Calculated properties

At the r2SCAN level, RbIn4 (I4/mmm, No. 139) shows a crystal density of 5.82 g/cc, an energy above the lowest-energy combination of other phases of -30 meV per atom, a cohesive energy per atom of 2.31 eV per atom and a density of states at the Fermi level of 0.30 per eV per atom.
At the r2SCAN+rVV10 level, 1T-vanadium diselenide shows a crystal density of 5.63 g/cc, an energy above the lowest-energy combination of other phases of 11 meV per atom, a cohesive energy per atom of 4.29 eV per atom and a density of states at the Fermi level of 0.45 per eV per atom.
According to r2SCAN, CsCl-type TiRu has a crystal density of 8.53 g/cc, an energy above the lowest-energy combination of other phases of -262 meV per atom and a density of states at the Fermi level of 0.23 per eV per atom.
At the r2SCAN level, CaLaC (C2/m, No. 12) shows a crystal density of 3.36 g/cc, an energy above the lowest-energy combination of other phases of 6 meV per atom, a cohesive energy per atom of 4.73 eV per atom and a density of states at the Fermi level of 0.60 per eV per atom.
At the r2SCAN level, La5Cu6 (Cmmm) shows a crystal density of 6.79 g/cc, an energy above the lowest-energy combination of other phases of 16 meV per atom, a cohesive energy per atom of 4.07 eV per atom and a density of states at the Fermi level of 0.74 per eV per atom.
At the r2SCAN level, ordered TiIn0.8Al0.2 (P4/mmm, No. 123) shows a crystal density of 6.50 g/cc, an energy above the lowest-energy combination of other phases of 5 meV per atom, a cohesive energy per atom of 3.96 eV per atom and a density of states at the Fermi level of 0.59 per eV per atom.
At the rev-vdW-DF2 level, BiSe2 (bismuth diselenide) (C2/m, No. 12) shows a crystal density of 7.31 g/cc and an energy above the lowest-energy combination of other phases of 25 meV per atom.
According to r2SCAN+U, rhombohedral LaCuO3 has a crystal density of 7.21 g/cc and an energy above the lowest-energy combination of other phases of 14 meV per atom.